Simulation summary

compound & symmetry & case & functional & remark & result \\
\hline
TiSi2 & Fddd & free-standing 0.95 nm diameter [100] nanowire, with a the shortest axis and c the longest, 24 atoms per repeat, as Ti8Si16 & DFT (r2SCAN) & not checked against measurements; partly reconstructed from the ideal cut; magnetic here, unlike the bulk, perhaps spuriously & E − E$_{bulk}$ per atom at 0 K 0.720 eV atom⁻¹; excess energy normalized by the nominal surface area at 0 K 1.95 J m-2 \\
C$_{2}$H$_{2}$* + O* → CHC* + OH* step on the (211) surface of Ir & - & - & RPBE//rev-vdW-DF2 & not checked against measurements & ΔE$_{rxn}$ (species adsorbed separately) -0.10 eV \\
initially clean Mo(100) after adsorption of 15.2 F atoms per nm² & - & 0.79 nm² cell & RPBE//r2SCAN+rVV10 & r2SCAN+rVV10 missed its lab check on level shifts; r2SCAN+rVV10's magnetism here may be an artefact & surface work function 6.49 eV; modification-induced work function change, ΔΦ 2.58 eV \\
gaseous RhH(SiH3)(hfac)(CO) & - & hfac: hexafluoroacetylacetonate & ωB97X-D3(BJ) & - & electric dipole magnitude 1.10 D \\